Calculated properties

formula, system, method, remark, "base-10 logarithm of the per-site net rate in s⁻¹ at 150 °C, assuming no competing reactions", "base-10 logarithm of the per-site net rate in s⁻¹ at 250 °C, assuming no competing reactions", "base-10 logarithm of the per-site net rate in s⁻¹ at 350 °C, assuming no competing reactions"
clean (0001) surface of ruthenium, "reaction [C4H10O3P]H* + HfCp(NMe2)3 → [C4H10O3P]Hf(C5H5)(NMe2)2* + HNMe2 (HfCp(NMe2)3 = (cyclopentadienyl)tris(dimethylamido)hafnium) at a full inhibitor layer of butylphosphonic acid (bound by BuPO3H2 → PC4H10O3* + ½ H2; 5.7 per nm²), lateral cell area 1.57 nm², under 10 Pa of gas", transition-state theory on rev-vdW-DF2//r2SCAN+rVV10, "not checked against measurements; from a constrained structure, not a true saddle; its electronic state is in doubt; the final products' energy is unknown; the reference layer relaxed to a lower form; with estimated vibrations", -76.3, -63.0, -54.0